{"formula": "CaMgBi", "sg": "I4/mmm", "xc": "PET-OMat-S (machine-learned potential)", "formation energy from the elements [eV per atom]": -0.56}
{"formula": "Ga2Pt2Zn", "case": "slab model of the (100) surface, about 14 Å thick (on the ordered crystal's own axes), with Sn for the outermost Ga", "xc": "DFT (PBEsol)", "calculated VBM–CBM gap [eV]": 0.00}
{"formula": "Fe3PdPt2", "sg": "#10", "xc": "DFT (r2SCAN)", "density of states within about 0.2 eV of the Fermi energy [states/eV per atom]": 0.566, "spin polarization ratio near the Fermi energy [%]": -50.71, "max. atomic spin moment ms [Bohr magnetons]": 3.203}
{"formula": "Ba2O9Si3Sr", "sg": "#166", "xc": "revTPSS", "CBM effective mass [m_e]": 0.41}
{"formula": "HfNbAg", "case": "(100) film, about 8 Å thick, with Au for the outermost Ag", "xc": "hybrid DFT (HSE06)", "WF [eV]": 3.73}
{"formula": "Pd12SnBiAs2", "sg": "P2/m", "xc": "BLYP", "remark": "doubtful: it includes the strain energy of another functional's geometry", "formation energy from the elements [eV per atom]": -0.07}
{"formula": "S7SeSn3Zr", "sg": "#6", "case": "neutral missing S atom (v_S) (site 6 of 7), 36-atom cell, from the pure elements", "xc": "DFT (r2SCAN)", "remark": "doubtful: it includes the strain energy of another functional's geometry", "E_form [eV]": 1.78}
{"formula": "HfSSe3Ti", "sg": "#6", "case": "atomically thin sheet, 3 layers", "xc": "rVV10", "cleavage energy Ecl [J/m^2]": 0.44}